Relaxed structures from a DFT study of interstitial Cu at the B core of the 30° Shockley partial in BP (F-43m)

They can include metastable forms and reference structures, such as a clean host or a free molecule. Learned potentials proposed many of the starting structures, and made any amorphous part.

The defect in the dipole's cell (B288CuP288, net moment 1 μB), relaxed in r2SCAN:
577
Lattice="17.1489 -15.7539 0.7958 16.2748 15.7539 -0.6512 0 0 12.8304" pbc="T T T"
P 10.005 7.533 -0.246
B 11.877 8.183 -0.155
B 22.994 8.194 -0.195
P 13.769 4.906 -0.102
P 19.332 4.912 -0.081
B 15.623 5.56 -0.081
B 21.169 5.575 -0.123
P 15.608 7.524 -0.094
P 21.155 7.53 -0.133
B 17.461 8.177 -0.089
P 17.469 10.141 -0.068
P 11.895 10.158 -0.136
B 13.769 10.803 -0.076
B 19.319 10.793 -0.086
P 17.54 2.289 -0.012
B 13.815 2.941 -0.048
B 19.373 2.951 -0.037
P 13.818 12.77 -0.013
P 19.347 12.757 -0.035
B 15.689 13.43 0.011
P 10.318 -0.363 0.137
P 15.791 -0.333 0.086
B 12.12 0.311 0.077
B 17.619 0.325 0.068
B 10.362 -2.339 0.238
B 21.461 -2.286 0.217
P 23.416 -5.556 0.364
B 8.579 -5.018 0.379
P 8.572 -3.101 0.372
P 25.289 -2.873 0.416
P 6.721 -5.622 0.47
B 25.288 -4.875 0.453
B 4.912 -2.344 0.575
B 27.218 -2.286 0.73
P 4.972 -0.35 0.712
B 3.18 0.329 0.784
P 32.966 -0.337 0.926
B 31.154 0.337 0.968
P 3.367 2.306 0.957
B 5.268 2.946 1.033
P 27.412 -0.332 1.097
P 5.306 4.917 1.102
B 27.608 3.03 1.229
P 27.623 4.973 1.256
B 7.189 5.547 1.255
B 9.069 8.205 1.325
P 9.14 2.235 1.427
P 25.769 2.428 1.431
P 10.961 4.896 1.424
B 23.931 5.614 1.377
P 23.923 7.555 1.381
B 10.999 2.925 1.489
B 22.133 2.972 1.512
P 16.558 4.906 1.533
P 22.101 4.931 1.469
B 12.824 5.558 1.483
B 18.403 5.562 1.523
P 12.814 7.529 1.465
P 18.386 7.522 1.511
B 14.677 8.18 1.506
B 20.23 8.176 1.483
P 14.691 10.147 1.529
P 20.232 10.131 1.5
B 16.551 10.8 1.546
P 14.761 2.285 1.581
P 20.309 2.298 1.569
B 16.603 2.943 1.58
P 16.593 12.766 1.603
B 18.448 13.426 1.596
B 16.828 -12.77 1.745
P 7.659 -0.542 1.689
P 13.029 -0.342 1.708
P 18.566 -0.331 1.678
P 24.042 -0.286 1.693
B 9.371 0.29 1.715
B 14.858 0.322 1.679
B 20.392 0.334 1.653
P 14.973 -13.432 1.752
P 16.87 -10.806 1.805
B 18.731 -10.155 1.824
P 18.745 -8.188 1.848
B 15.037 -7.529 1.843
P 15.02 -5.569 1.832
B 16.865 -4.914 1.823
P 11.286 -2.976 1.844
P 16.819 -2.952 1.777
B 13.111 -2.306 1.786
B 18.662 -2.295 1.776
B 13.19 -10.136 1.852
P 13.192 -8.182 1.87
B 20.608 -7.538 1.89
P 20.599 -5.567 1.874
B 11.32 -4.936 1.884
B 22.46 -4.906 1.933
P 22.423 -2.934 1.869
B 24.279 -2.242 1.93
P 24.353 -8.216 2.03
B 9.5 -7.563 1.966
P 9.492 -5.622 1.972
B 7.647 -2.436 1.977
B 25.741 0.54 1.981
P 26.232 -5.558 2.1
B 5.799 -4.978 2.098
P 5.81 -3.032 2.133
B 28.117 -4.934 2.255
P 28.16 -2.967 2.327
B 6.017 0.293 2.309
B 30.057 -2.317 2.394
P 2.267 -0.341 2.372
B 0.45 0.331 2.416
P 30.246 -0.335 2.556
B 28.472 0.354 2.649
P 6.214 2.256 2.633
P 28.519 2.342 2.778
B 8.13 2.866 2.939
P 8.132 4.866 2.903
B 26.7 5.62 2.883
B 24.824 3.125 2.995
P 24.838 5.025 2.976
B 10.005 5.545 2.993
P 10.005 7.534 2.963
B 23 8.185 3.013
P 11.961 2.272 3.14
P 23.045 2.337 3.121
P 13.767 4.904 3.106
P 19.336 4.911 3.126
B 15.621 5.56 3.127
B 21.175 5.573 3.084
P 15.608 7.524 3.114
P 21.158 7.528 3.074
B 11.877 8.184 3.055
B 17.461 8.178 3.118
P 17.471 10.142 3.138
P 11.893 10.16 3.076
B 13.766 10.805 3.134
B 19.323 10.796 3.121
B 23.075 0.358 3.24
P 17.545 2.289 3.195
B 13.811 2.939 3.161
B 19.379 2.949 3.171
P 13.812 12.773 3.2
P 19.358 12.76 3.171
B 15.683 13.43 3.223
P 17.73 -13.438 3.337
P 15.803 -0.333 3.291
P 21.292 -0.319 3.291
B 12.078 0.309 3.298
B 17.634 0.325 3.274
B 14.079 -12.758 3.383
B 19.603 -12.778 3.363
P 14.105 -10.797 3.436
P 19.652 -10.812 3.428
B 15.954 -10.146 3.419
P 15.962 -8.184 3.442
B 17.815 -7.532 3.447
P 17.8 -5.568 3.436
B 14.09 -4.918 3.436
P 14.047 -2.957 3.393
P 19.608 -2.951 3.405
B 10.35 -2.328 3.449
B 15.882 -2.297 3.369
B 21.454 -2.282 3.428
P 10.247 -0.365 3.36
B 21.526 -10.169 3.489
P 10.427 -8.197 3.547
P 21.545 -8.193 3.51
B 12.267 -7.534 3.486
P 12.252 -5.58 3.477
B 19.653 -4.915 3.458
B 23.417 -7.542 3.601
P 23.419 -5.554 3.57
B 8.562 -4.971 3.591
P 8.542 -3.018 3.587
P 25.304 -2.879 3.614
P 6.72 -5.621 3.679
B 25.293 -4.876 3.657
B 4.934 -2.344 3.781
B 27.234 -2.271 3.917
P 5.054 -0.362 3.901
B 25.794 0.529 3.889
B 3.231 0.322 3.971
P 27.474 -0.301 4.185
P 32.944 -0.337 4.154
B 31.124 0.336 4.201
P 3.376 2.302 4.158
B 5.273 2.941 4.231
P 5.309 4.915 4.305
B 27.615 3.033 4.406
P 25.794 2.391 4.479
P 27.626 4.972 4.456
B 7.19 5.547 4.461
B 9.068 8.209 4.533
P 9.121 2.228 4.639
P 10.957 4.892 4.633
B 23.93 5.615 4.611
P 23.923 7.555 4.607
B 10.989 2.918 4.698
B 22.13 2.973 4.729
P 16.559 4.906 4.739
P 22.1 4.932 4.685
B 12.821 5.555 4.691
B 18.403 5.562 4.729
P 12.813 7.525 4.673
P 18.385 7.522 4.717
B 14.677 8.178 4.713
B 20.229 8.175 4.689
P 14.692 10.145 4.735
P 20.23 10.129 4.708
P 24.177 -0.273 4.773
P 14.763 2.286 4.786
P 20.308 2.298 4.785
B 16.605 2.944 4.786
B 16.553 10.799 4.752
P 16.596 12.765 4.807
B 18.453 13.425 4.799
P 13.04 -0.342 4.902
P 18.56 -0.33 4.901
B 14.864 0.322 4.878
B 20.382 0.333 4.88
P 14.966 -13.432 4.966
B 16.824 -12.77 4.958
P 16.868 -10.806 5.014
B 18.73 -10.153 5.032
P 15.02 -5.569 5.041
B 16.864 -4.914 5.031
P 11.289 -2.977 5.045
P 16.819 -2.952 4.986
B 13.114 -2.306 4.989
B 18.661 -2.294 4.986
B 9.282 0.28 4.954
B 13.191 -10.135 5.057
P 13.193 -8.182 5.078
P 18.746 -8.186 5.056
B 15.037 -7.528 5.05
B 20.61 -7.535 5.098
P 20.603 -5.563 5.08
B 11.322 -4.937 5.087
B 22.467 -4.899 5.138
P 22.438 -2.923 5.071
B 24.304 -2.229 5.117
P 24.353 -8.215 5.237
B 9.5 -7.564 5.167
P 9.493 -5.624 5.166
B 7.628 -2.43 5.244
P 26.23 -5.553 5.309
B 5.795 -4.981 5.308
P 5.802 -3.038 5.351
B 28.11 -4.921 5.465
P 28.146 -2.944 5.536
B 5.922 0.31 5.549
B 30.041 -2.309 5.608
P 7.628 -0.536 5.57
P 2.289 -0.341 5.562
B 0.474 0.331 5.608
P 30.159 -0.325 5.789
P 6.194 2.265 5.849
B 28.316 0.366 5.867
P 28.472 2.341 5.985
B 8.124 2.871 6.149
P 8.129 4.868 6.113
B 26.706 5.608 6.088
B 24.896 2.965 6.177
P 24.873 4.94 6.175
B 10.003 5.545 6.2
P 10.005 7.533 6.169
B 22.994 8.196 6.22
P 11.968 2.273 6.344
P 23.078 2.317 6.318
P 13.769 4.905 6.314
P 19.333 4.912 6.334
B 15.623 5.56 6.334
B 21.169 5.576 6.292
P 15.608 7.524 6.321
P 21.155 7.53 6.282
B 11.877 8.184 6.26
B 17.461 8.177 6.326
P 17.469 10.141 6.347
P 11.895 10.16 6.278
B 13.769 10.804 6.338
B 19.319 10.793 6.329
B 23.221 0.363 6.406
P 17.541 2.289 6.403
B 13.815 2.941 6.368
B 19.374 2.951 6.379
P 13.817 12.771 6.4
P 19.347 12.757 6.38
B 15.689 13.43 6.425
P 17.738 -13.438 6.541
P 15.792 -0.334 6.502
P 21.372 -0.319 6.474
B 12.12 0.311 6.492
B 17.619 0.325 6.484
B 14.055 -12.765 6.593
B 19.609 -12.779 6.566
P 14.097 -10.801 6.644
P 19.655 -10.813 6.633
B 15.949 -10.149 6.627
P 15.961 -8.185 6.65
P 17.802 -5.567 6.643
B 14.087 -4.918 6.644
P 14.043 -2.957 6.601
P 19.615 -2.947 6.61
B 15.878 -2.297 6.577
B 21.467 -2.282 6.631
P 10.318 -0.363 6.552
B 21.529 -10.171 6.695
P 21.546 -8.194 6.716
B 12.265 -7.536 6.694
B 17.815 -7.532 6.655
P 12.248 -5.58 6.685
B 19.657 -4.912 6.664
B 10.362 -2.339 6.653
P 10.424 -8.198 6.754
B 23.417 -7.541 6.808
P 23.418 -5.552 6.778
B 8.579 -5.018 6.795
P 8.572 -3.101 6.787
P 25.292 -2.864 6.825
P 6.72 -5.622 6.885
B 25.289 -4.868 6.866
B 4.912 -2.344 6.99
B 27.21 -2.257 7.142
P 4.972 -0.35 7.127
B 3.181 0.329 7.198
P 32.966 -0.337 7.337
B 31.155 0.337 7.377
P 3.367 2.306 7.371
B 5.268 2.946 7.448
P 27.369 -0.286 7.494
P 5.306 4.917 7.517
B 27.603 3.028 7.639
P 27.622 4.97 7.67
B 7.189 5.548 7.67
B 9.069 8.207 7.739
P 9.14 2.235 7.842
P 25.772 2.399 7.821
P 10.961 4.897 7.839
B 23.932 5.614 7.787
P 23.924 7.554 7.795
B 10.999 2.925 7.904
B 22.136 2.971 7.921
P 16.558 4.906 7.948
P 22.103 4.931 7.882
B 12.823 5.558 7.897
B 18.403 5.562 7.938
P 12.814 7.529 7.88
P 18.386 7.522 7.926
B 14.677 8.18 7.921
B 20.23 8.177 7.897
P 14.691 10.147 7.943
P 20.232 10.131 7.915
P 14.761 2.285 7.996
P 20.313 2.298 7.983
B 16.603 2.943 7.995
B 16.551 10.8 7.96
P 16.593 12.766 8.017
B 18.449 13.426 8.01
P 7.658 -0.542 8.105
P 13.029 -0.342 8.123
P 18.572 -0.33 8.091
P 24.076 -0.278 8.087
B 9.371 0.29 8.131
B 14.857 0.322 8.094
B 20.403 0.335 8.061
P 14.974 -13.432 8.164
B 16.828 -12.77 8.159
P 16.87 -10.806 8.219
B 18.731 -10.154 8.238
P 15.02 -5.569 8.247
B 16.865 -4.914 8.237
P 16.821 -2.951 8.192
B 13.111 -2.306 8.201
B 18.664 -2.294 8.19
B 13.189 -10.137 8.267
P 13.192 -8.182 8.285
P 18.746 -8.187 8.263
B 15.037 -7.529 8.258
B 20.609 -7.537 8.304
P 20.6 -5.566 8.288
B 11.32 -4.936 8.299
B 22.462 -4.904 8.347
P 11.286 -2.976 8.259
P 22.428 -2.932 8.282
B 24.281 -2.236 8.341
P 24.353 -8.215 8.445
B 9.5 -7.563 8.381
P 9.492 -5.622 8.387
B 7.647 -2.436 8.392
B 25.766 0.535 8.384
P 26.233 -5.556 8.512
B 5.799 -4.977 8.513
P 5.81 -3.032 8.548
B 28.116 -4.927 8.666
P 28.157 -2.956 8.731
B 6.017 0.293 8.725
B 30.058 -2.316 8.807
P 2.267 -0.341 8.786
B 0.451 0.331 8.828
P 30.256 -0.335 8.963
B 28.484 0.345 9.024
P 6.214 2.256 9.048
P 28.526 2.338 9.181
P 8.132 4.866 9.318
B 26.702 5.621 9.295
B 8.13 2.866 9.354
B 24.828 3.127 9.376
P 24.84 5.027 9.384
B 10.005 5.545 9.408
P 10.005 7.534 9.377
B 23 8.185 9.427
P 23.051 2.342 9.53
P 13.767 4.905 9.521
P 19.337 4.911 9.54
B 15.621 5.56 9.542
B 21.175 5.573 9.498
P 15.607 7.524 9.529
P 21.158 7.528 9.489
B 11.876 8.185 9.469
B 17.461 8.178 9.533
P 11.893 10.162 9.488
B 13.767 10.805 9.549
B 19.323 10.796 9.536
B 23.085 0.368 9.626
P 11.961 2.272 9.555
P 17.546 2.289 9.609
B 13.811 2.939 9.576
B 19.38 2.949 9.584
P 17.471 10.142 9.554
P 13.814 12.772 9.612
P 19.358 12.761 9.586
B 15.684 13.43 9.638
P 15.804 -0.333 9.705
P 21.299 -0.317 9.702
B 12.078 0.309 9.714
B 17.636 0.325 9.686
P 17.73 -13.438 9.751
B 14.083 -12.757 9.795
B 19.603 -12.778 9.778
P 14.107 -10.796 9.85
P 19.652 -10.812 9.843
B 15.955 -10.146 9.834
P 14.048 -2.957 9.807
P 19.609 -2.95 9.819
B 15.883 -2.297 9.783
B 21.456 -2.282 9.841
P 10.247 -0.365 9.776
B 21.526 -10.169 9.904
P 15.963 -8.183 9.857
P 21.545 -8.194 9.924
B 12.268 -7.533 9.901
B 17.816 -7.532 9.862
P 12.252 -5.579 9.892
P 17.801 -5.568 9.851
B 14.09 -4.918 9.851
B 19.654 -4.915 9.872
B 10.35 -2.328 9.864
P 10.428 -8.196 9.962
B 23.417 -7.543 10.016
P 23.419 -5.555 9.985
B 8.563 -4.971 10.006
P 8.542 -3.018 10.002
P 25.303 -2.881 10.024
P 6.72 -5.62 10.093
B 25.294 -4.878 10.071
B 4.934 -2.343 10.196
B 27.235 -2.276 10.329
P 5.053 -0.362 10.316
B 25.827 0.539 10.271
B 3.23 0.322 10.387
P 27.516 -0.312 10.567
P 32.949 -0.337 10.566
B 31.133 0.337 10.609
P 3.376 2.302 10.573
B 5.272 2.941 10.647
P 5.309 4.915 10.72
B 27.635 3.042 10.814
P 25.809 2.435 10.866
P 27.633 4.979 10.869
B 7.19 5.546 10.876
B 9.068 8.208 10.948
P 10.957 4.892 11.048
B 23.93 5.616 11.021
P 23.923 7.556 11.02
P 9.121 2.228 11.054
B 10.989 2.918 11.113
B 22.13 2.974 11.139
P 22.1 4.933 11.099
B 12.821 5.555 11.105
B 18.403 5.562 11.144
P 12.813 7.526 11.087
P 18.385 7.521 11.132
B 14.677 8.178 11.128
B 20.229 8.175 11.104
P 14.692 10.145 11.15
P 20.23 10.129 11.123
P 24.128 -0.313 11.19
P 14.763 2.286 11.201
P 20.307 2.299 11.198
B 16.605 2.944 11.2
P 16.559 4.906 11.154
B 16.553 10.799 11.167
P 16.597 12.765 11.222
B 18.453 13.425 11.214
P 13.041 -0.342 11.317
P 18.559 -0.33 11.313
B 14.864 0.322 11.292
B 20.38 0.334 11.29
P 14.969 -13.432 11.378
B 16.825 -12.77 11.372
P 16.869 -10.806 11.429
B 18.73 -10.154 11.447
B 16.865 -4.914 11.446
P 16.819 -2.952 11.401
B 13.114 -2.306 11.404
B 18.66 -2.295 11.4
B 9.282 0.28 11.369
B 13.196 -10.131 11.471
P 13.195 -8.179 11.493
P 18.745 -8.187 11.471
B 15.039 -7.527 11.465
B 20.608 -7.537 11.513
P 15.02 -5.568 11.456
P 20.6 -5.567 11.496
B 11.322 -4.937 11.502
P 11.289 -2.977 11.46
P 22.428 -2.936 11.487
B 24.294 -2.255 11.534
B 9.501 -7.563 11.582
P 9.493 -5.623 11.581
B 22.463 -4.907 11.554
P 24.353 -8.216 11.653
P 26.23 -5.554 11.723
B 5.795 -4.981 11.723
B 7.628 -2.43 11.659
P 5.801 -3.038 11.767
B 28.112 -4.924 11.878
P 28.151 -2.949 11.948
B 30.046 -2.312 12.022
P 7.628 -0.536 11.986
P 2.288 -0.341 11.979
B 0.473 0.331 12.025
B 5.922 0.31 11.965
P 30.185 -0.329 12.201
B 28.35 0.359 12.266
P 6.193 2.265 12.264
P 28.483 2.345 12.399
Cu 25.852 0.558 12.493
P 8.128 4.867 12.528
B 26.708 5.61 12.502
B 8.124 2.87 12.565
B 24.89 2.983 12.595
P 24.87 4.953 12.59
B 10.003 5.544 12.616
P 23.066 2.321 12.734
B 23.18 0.356 12.838
P 11.968 2.273 12.759
P 21.344 -0.324 12.894
P 17.738 -13.438 12.957
B 14.063 -12.763 13.007
B 19.609 -12.779 12.982
P 19.655 -10.814 13.049
B 15.951 -10.148 13.043
P 14.043 -2.957 13.016
P 19.61 -2.95 13.026
B 15.878 -2.297 12.992
P 14.099 -10.799 13.059
B 21.528 -10.172 13.111
P 15.961 -8.185 13.065
P 21.545 -8.195 13.132
B 12.266 -7.535 13.109
B 17.815 -7.533 13.07
P 12.249 -5.579 13.1
P 17.801 -5.568 13.058
B 14.087 -4.918 13.059
B 19.655 -4.915 13.08
P 10.425 -8.197 13.17
B 23.416 -7.544 13.224
